Task: estimate the HSE result for ScTaN2 [R3m] (remark: doubtful).
Answer: calculated min. direct gap 0.667 eV

Q: What does r²SCAN give for Al3BP3As [Pmm2] (-1.5% biaxial strain in the (001) plane) (remark: doubtful)?
A: The ε(0) is 10.2.

Task: estimate the r2SCAN+D3(BJ) result for orthorhombic InSbS3 [Cmc21].
Answer: a 3.783 Å, lattice parameter b 19.02 Å, unit-cell parameter c 6.588 Å, crystallographic density D_x 4.663 g/cm^3, mean nearest-neighbour (NN) spacing 2.583 Å and distance from sulfur to the closest atom in its first coordination shell 2.546 Å

Task: estimate the GGA-PBEsol result for W2Ru [Cmmm].
Answer: density of states within about 0.2 eV of the Fermi energy 0.771 states/eV per atom, Drude plasma energy ħω_p averaged over directions 4.441 eV and orientation-averaged ρλ product 10.63 10⁻¹⁶ Ω m²

Q: What does RS-DDH give for RbLiS [P4/nmm]?
A: The calculated min. direct gap is 4.646 eV.

Q: What does HISS give for Sr2Mg3O5 [Immm] (-0.8% uniaxial strain along [001])?
A: The calculated min. direct gap is 4.233 eV, the strain-induced change in total energy is 0.545 meV/atom and the uniaxial stress σ (positive in tension) is -1.726 GPa.

Task: estimate the GGA-PBEsol result for La2InCuSi2 [P-6m2].
Answer: E_f -0.56 eV per atom

Q: What does HSE give for tetragonal germanium diselenide [I-42d] ((110)-plane biaxial strain: -1.5%)?
A: The calculated min. direct gap is 2.806 eV.
Measurements on unstrained GeSe2 (P21/c) find a band gap of 2.5 eV (crystalline).